r²SCAN on r²SCAN+rVV10 geometries predicts that a Hf atom (in C8H25HfN4; bonded to 4 N, and to O of the surface) of reacted Hf(NMe2)4 (turned into C8H25HfN4 (with H from the slab, on O)) on hydroxylated wurtzite ZnO(10-10), with 3.0 terminal OH, 3.0 bridging OH and 3.0 H2O per nm² (coverage 0.75 per nm²) (remark: other products may be lower) has an atoms-in-molecules (AIM) charge on Hf in the ground state of 2.42 e, a net Bader charge of the core-ionized hafnium atom, core-hole charge included of 2.44 e and a number of electrons gained by the adsorbate on core-hole formation from Bader analysis, which overestimates the charge transfer of 0.21.
r²SCAN on r²SCAN+rVV10 geometries predicts that a surface Hf atom (bonded to 6 O, and to O of the adsorbate; 1.6 Å below the adsorbate-free surface's top heavy atom; one of 2 alike) beside intact adsorbed SO2 on hydroxylated (-111) face of monoclinic-phase HfO2 bearing 2.3 terminal and 2.3 bridging OH groups per square nanometer (adsorbate coverage of 0.76 per nm²) has an atoms-in-molecules (AIM) charge on Hf in the ground state of 2.67 e, a net Bader charge of the core-ionized hafnium atom, core-hole charge included of 2.82 e and a spread of initial-state Hf 4f7/2 binding-energy shifts over like sites (maximum minus minimum) of 0.11 eV.
DFT (r2SCAN) predicts that a single interstitial Hf atom in a-WSi2 (optimized from starting points in the largest free-volume pockets, avg. over sites) (remark: a learned potential made the glass) has a Bader partial charge of hafnium at the transition state of the lowest-activation-energy hop of 1.50 e, an atomic volume of Hf from Bader analysis, saddle point of the easiest hop of 13.9 Å^3, a magnetic moment of Hf at the easiest hop's saddle of 0 μB and a minimum Hf–neighbour separation at the saddle point of the most facile hop of 2.57 Å.